At the HSE06 (relaxed in HSE06) level, oxygen vacancy (V_O) in amorphous indium gallium zinc oxide with In:Ga:Zn = 1:3:6 (n = 31 electron-trap sites, E_F = E_CBM) (remark: a learned potential made the glass; not checked against measurements) shows a share of sites whose stable charge is 0 of 61 % and a share of sites whose stable charge is +2 of 39 %.